monoclinic Na$_2$Se$_2$O$_7$(10$\bar{1}$) (C2/c) / DFT-r2SCAN / surface energy: 0.20 J/m2
rhombohedral HgCd$_2$O$_3$ (R$\bar{3}$m) / AFQMC on cohesion (with the RPA's size correction) / cohesive energy by AFQMC: 2.81 eV per atom / share of the cohesive energy that comes from correlation: 62 %
orthorhombic Sr$_4$CuO$_5$ (Cmcm) / DFT-HSE06 / calculated least direct gap: 3.65 eV / density: 5.10 g/cm³
FeCo2Zn (Fm-3m), (331) surface / DFT-r2SCAN / surface energy: 2.31 J/m2